Calculated properties

[PBEsol] trigonal V6NiP (No. 147): polycrystalline longitudinal sound velocity = 7.347 km s⁻¹, aggregate shear-wave velocity V_S = 4.003 km s⁻¹, Debye temperature derived from elastic moduli = 578.8 K
[r2SCAN] RuAg7 (I4/mmm): polycrystalline longitudinal sound velocity = 3.833 km s⁻¹, aggregate shear-wave velocity V_S = 1.769 km s⁻¹, Debye temperature derived from elastic moduli = 230.5 K
[PBEsol] orthorhombic SrYAuS3 (No. 63): polycrystalline longitudinal sound velocity = 3.806 km s⁻¹, aggregate shear-wave velocity V_S = 1.776 km s⁻¹, Debye temperature derived from elastic moduli = 212.7 K
[PET-OMAD-S (machine-learned potential)] cubic Pt7Pb (No. 225), fixed Pt7Ge cell: polycrystalline longitudinal sound velocity = 4.376 km s⁻¹, aggregate shear-wave velocity V_S = 1.775 km s⁻¹, Debye temperature derived from elastic moduli = 242.8 K
[PBEsol] monoclinic Ca2CoNi3 (No. 12): polycrystalline longitudinal sound velocity = 5.281 km s⁻¹, aggregate shear-wave velocity V_S = 2.862 km s⁻¹, Debye temperature derived from elastic moduli = 388.5 K
[r2SCAN] Ca8Co (Fm-3m): polycrystalline longitudinal sound velocity = 4.083 km s⁻¹, aggregate shear-wave velocity V_S = 2.206 km s⁻¹, Debye temperature derived from elastic moduli = 217.2 K
[PBEsol] PtCoSn (C2/m): polycrystalline longitudinal sound velocity = 4.377 km s⁻¹, aggregate shear-wave velocity V_S = 2.112 km s⁻¹, Debye temperature derived from elastic moduli = 285.9 K
[r2SCAN] tetragonal MnPt5Sb (No. 123): polycrystalline longitudinal sound velocity = 4.257 km s⁻¹, aggregate shear-wave velocity V_S = 2.122 km s⁻¹, Debye temperature derived from elastic moduli = 276.5 K
[PBEsol] orthorhombic Fe14AlGa (No. 65): polycrystalline longitudinal sound velocity = 6.096 km s⁻¹, aggregate shear-wave velocity V_S = 3.304 km s⁻¹, Debye temperature derived from elastic moduli = 491.2 K
[r2SCAN] orthorhombic MnGeSb2O8 (No. 65) (remark: not the ground state): polycrystalline longitudinal sound velocity = 7.265 km s⁻¹, aggregate shear-wave velocity V_S = 3.942 km s⁻¹, Debye temperature derived from elastic moduli = 587.6 K
[SevenNet-l3i5 (machine-learned potential)] cubic Ba6SnO8 (No. 225): polycrystalline longitudinal sound velocity = 4.678 km s⁻¹, aggregate shear-wave velocity V_S = 2.630 km s⁻¹, Debye temperature derived from elastic moduli = 312.5 K
[PET-OMat-S (machine-learned potential)] L21 TiFe2Si, fixed TiFe2Ge cell: polycrystalline longitudinal sound velocity = 7.356 km s⁻¹, aggregate shear-wave velocity V_S = 4.440 km s⁻¹, Debye temperature derived from elastic moduli = 637.0 K
[BEEF-vdW] tetragonal LuPt2Ni (No. 123): polycrystalline longitudinal sound velocity = 3.957 km s⁻¹, aggregate shear-wave velocity V_S = 2.128 km s⁻¹, Debye temperature derived from elastic moduli = 278.4 K
[PBEsol] orthorhombic Cs2Ca2H2Cl3F (No. 63): polycrystalline longitudinal sound velocity = 4.099 km s⁻¹, aggregate shear-wave velocity V_S = 2.384 km s⁻¹, Debye temperature derived from elastic moduli = 270.2 K
[PET-OMat-S (machine-learned potential)] cubic Mn3Sn (No. 221) (remark: not the ground state): polycrystalline longitudinal sound velocity = 6.205 km s⁻¹, aggregate shear-wave velocity V_S = 3.493 km s⁻¹, Debye temperature derived from elastic moduli = 497.3 K
[PBEsol] hexagonal WMoN2 (No. 187), fixed NbMoN2 cell: polycrystalline longitudinal sound velocity = 6.633 km s⁻¹, aggregate shear-wave velocity V_S = 3.513 km s⁻¹, Debye temperature derived from elastic moduli = 537.9 K